We ran a dielectric-dependent hybrid+SOC on LaScO3/BaSnO3 on LaScO3(001) and found that its Ev(LaScO3) - Ev(BaSnO3) is 0.527 eV, its theoretical bandgap of LaScO3 is 6.168 eV and its theoretical bandgap of BaSnO3 is 3.431 eV. We ran a dielectric-dependent hybrid+SOC on the β-Al1.25In0.5Ga0.25O3/β-Ga1.5Al0.5O3 heterojunction (substrate: β-Ga2O3(001)) (remark: this method failed a lab check: barrier for holes) and found that its Ev(β-Al1.25In0.5Ga0.25O3) - Ev(β-Ga1.5Al0.5O3) is -0.113 eV. When BaSnO3/Sr0.5Pb0.5HfO3 on Sr0.5Pb0.5HfO3(001) is calculated with a dielectric-dependent hybrid+SOC, the Ev(BaSnO3) - Ev(Sr0.5Pb0.5HfO3) is -1.280 eV, the theoretical bandgap of BaSnO3 is 3.194 eV and the theoretical bandgap of Sr0.5Pb0.5HfO3 is 4.271 eV. When the La0.5Y0.5Sc0.75In0.25O3/LaInO3 heterojunction (substrate: La0.5Y0.5Sc0.75In0.25O3(001)) is calculated with a dielectric-dependent hybrid+SOC, the Ev(La0.5Y0.5Sc0.75In0.25O3) - Ev(LaInO3) is -0.256 eV, the theoretical bandgap of La0.5Y0.5Sc0.75In0.25O3 is 6.516 eV and the theoretical bandgap of LaInO3 is 4.926 eV. When the β-Al1.25In0.25Ga0.5O3/β-Ga0.75Al1.25O3 heterojunction (substrate: β-Ga2O3(010)) is calculated with a dielectric-dependent hybrid+SOC (remark: this method failed a lab check: barrier for holes), the Ev(β-Al1.25In0.25Ga0.5O3) - Ev(β-Ga0.75Al1.25O3) is -0.072 eV. We ran HSE06+SOC on the Ga0.4375Al0.5625Sb/InSb0.3125P0.6875 heterojunction (substrate: GaSb(110)) and found that its Ev(Al0.5625Ga0.4375Sb) - Ev(InP0.6875Sb0.3125) is 0.277 eV and its theoretical bandgap of Ga0.4375Al0.5625Sb is 1.196 eV. When the KNb0.25Ta0.75O3/NaNbO3 heterojunction (substrate: KNb0.25Ta0.75O3(001)) is calculated with a dielectric-dependent hybrid+SOC, the Ev(KTa0.75Nb0.25O3) - Ev(NaNbO3) is -0.191 eV, the theoretical bandgap of KNb0.25Ta0.75O3 is 3.450 eV and the theoretical bandgap of NaNbO3 is 3.144 eV. When the SrGeO3/KTaO3 heterojunction (substrate: SrTiO3(001)) is calculated with a dielectric-dependent hybrid+SOC, the Ev(SrGeO3) - Ev(KTaO3) is 0.444 eV, the theoretical bandgap of SrGeO3 is 2.206 eV and the theoretical bandgap of KTaO3 is 3.854 eV. When the Sr0.5Ba0.5ZrO3/SrZrO3 heterojunction (substrate: Sr0.5Ba0.5ZrO3(001)) is calculated with a dielectric-dependent hybrid+SOC, the Ev(Ba0.5Sr0.5ZrO3) - Ev(SrZrO3) is 0.097 eV, the theoretical bandgap of Sr0.5Ba0.5ZrO3 is 5.496 eV and the theoretical bandgap of SrZrO3 is 5.891 eV. When AlN/Al0.75Ga0.25N on AlN(10−10) is calculated with HSE06+SOC (remark: this method failed a lab check: barrier for holes), the Ev(AlN) - Ev(Al0.75Ga0.25N) is -0.247 eV. We ran HSE06+SOC on the Ge0.90625Si0.09375/GaP0.375As0.625 heterojunction (substrate: Ge(110)) and found that its Ev(Si0.09375Ge0.90625) - Ev(GaAs0.625P0.375) is 0.648 eV, its theoretical bandgap of Ge0.90625Si0.09375 is 0.749 eV and its theoretical bandgap of GaP0.375As0.625 is 1.552 eV. We ran HSE06+SOC on the In0.125Al0.5Ga0.375N/Ga0.0625Al0.9375N heterojunction (substrate: GaN(0001)) (remark: this method failed a lab check: barrier for holes) and found that its Ev(In0.125Al0.5Ga0.375N) - Ev(Al0.9375Ga0.0625N) is 0.356 eV.